Calculated properties

Within HISS, YMnFeGe2 (I-4m2) ((001) biaxial strain, ε = +0.75%) is found to have a density of states N(E) averaged over approximately EF ± 0.2 eV of 0.324 states/eV per atom, a spin polarisation of the electronic states near the Fermi level of -23.32 % and a maximum atom-resolved spin moment of 3.783 μB.
TlC4O2F2 (P-1) was studied in DFT-r2SCAN, where its longest center-to-vertex distance in the Tl coordination polyhedron equals 3.303 Å.
Mn2Pt3Au3 (Pmmm) was studied in DFT-r2SCAN, where its density of states N(E) averaged over approximately EF ± 0.2 eV equals 0.244 states/eV per atom, its spin polarisation of the electronic states near the Fermi level equals 46.58 %, its G_VRH equals 64.25 GPa, its E_Hill equals 172.6 GPa, its maximum atom-resolved spin moment equals 4.324 μB and its Hill-averaged Poisson ratio equals 0.343.
Within BLYP, Ca5Bi2O2 (P4/mmm) (+3.6% biaxial strain in the (001) plane) is found to have a volume of 27 Å^3/atom.
Pd3S (Cmcm) ((010) biaxial strain, ε = +2%) was studied in r²SCAN+D3(BJ), where its volume equals 16 Å^3/atom.
Within r²SCAN+rVV10, IrO2 (P42/mnm) (+2.25% shear strain between [110] and [001]) is found to have a density of states N(E) averaged over approximately EF ± 0.2 eV of 0.465 states/eV per atom, a strain energy of 1.924 meV/atom and a stress in shear of 2.598 GPa.
CsPb2F5 (I4/mmm) was studied in vdW-DF3-opt2, where its second-order elastic constant C33 equals 35.45 GPa, its second-order elastic constant C44 equals 1.23 GPa and its Hill-averaged Poisson ratio equals 0.374.
Within rev-vdW-DF2, silver tetrachloroaurate (C2/m) (remark: without LO-TO splitting) is found to have a highest phonon wavenumber at q = 0 (without LO–TO splitting) of 326 cm-1.